Simulation summary

[HSEsol] Na2Li2Sr2CaSi2N6 in Cm: ΔEf = -0.9 eV per atom
[r²SCAN] dimanganese arsenide (Mn2As) in No. 215: ΔEf = -0.3 eV per atom
[r²SCAN+rVV10] Li2CdTe2 in No. 156: magnetic moment per atom = 0.0 μ_B/atom
[r²SCAN] CsLu9In8Se18 in No. 12: magnetic moment per atom = 0.0 μ_B/atom
[r²SCAN+rVV10] rock-salt scandium nitride: density ρ = 4.33 g/cc, formation energy ΔEcp relative to the most competing phases = -289 meV per atom, cohesive energy = 6.76 eV per atom [expt.: density 4.34 g/cm³ (NaCl type, 298 K), cohesive energy 6.7 eV per atom (rock-salt)]
[r²SCAN] Sr2CaONF(010) slab in No. 44: VBM depth below vacuum = 2.2 eV
[r²SCAN+rVV10] Be3TeSe2 in No. 36: calculated E_gap = 3.2 eV
[HSE] Ba3CdSi2 in No. 14: calculated min. direct gap = 0.84 eV, calculated band gap in the presence of spin-orbit coupling = 0.75 eV, density ρ = 4.03 g/cc, formation energy ΔEcp relative to the most competing phases = 99 meV per atom